adsorbate-free W (110) facet, O atom (bonded to 3 W of the surface; one of 2 alike) of reacted O2 (split into 2 × O (on W)), coverage 0.88 per nm²; r2SCAN+rVV10 (remark: other products may be lower); shortest bond length O-W (to the surface) 2.03 Å; longest bond length O-W (to the surface) 2.08 Å; height above the adsorbate-free surface's top heavy atom 1.2 Å